B19 WIr (Pmma), (111) surface / DFT (r2SCAN) / specific surface energy: 3.23 J/m^2
CeP (Fm$\bar{3}$m) / r2SCAN+rVV10 / D$_{calc}$: 5.55 g/cm³ / ΔE vs. competing phases: -272 meV/atom / cohesive energy (E$_{coh}$): 5.68 eV atom⁻¹ / D(E$_F$): 1.22 per eV per atom; vs experiment: density = 5.56 g/cm³ (X-ray)
AgCuAl2Te4 (I-4), (100) surface / the study of adsorption in HSE06 (starting from r2SCAN's structures) / energy of adsorption of CO from the Heyd–Scuseria–Ernzerhof (HSE06) functional: -0.62 eV
K$_2$ZrTe$_3$ (P2$_1$/m) / DFT (r2SCAN) / shear modulus μ: 15 GPa / Young's modulus (Y): 38 GPa
La$_{11}$LuY$_{12}$O$_{24}$(O$_2$)$_{12}$ (Cm) / hybrid DFT (HSE06) / calculated band gap with SOC: 5.43 eV
MgMo$_2$O$_5$ (Cmcm) / r2SCAN+U / bulk modulus B$_0$: 167 GPa
Hf$_3$Pd$_4$As$_4$ (Immm) / DFT (r2SCAN) / calculated electronic band gap: 0.00 eV
ZnGa2GeN4 (Pmn21) / DFT (r2SCAN) / electronic contribution to the dielectric constant from r2SCAN: 5.49
Cu$_2$BeSnTe$_4$ (I$\bar{4}$2m), (112) slab / the study of adsorption in HSE06+D4 (starting from r2SCAN+rVV10's structures) / sulfur adsorption energy E$_{ads}$ at the HSE06-D4 level: 0.13 eV
Y$_2$IrGe (P2$_1$/m), (10$\bar{1}$) slab / DFT (r2SCAN) / specific surface energy: 1.01 J/m^2
γ-Ca$_2$SiO$_4$ (Pnma) / a fit to the RPA's screening (on r2SCAN's bands) / screening parameter: 1.41 Å⁻¹
Ra$_2$WO$_5$ (P1) / an optimally tuned hybrid with spin-orbit coupling / calculated electronic band gap: 4.98 eV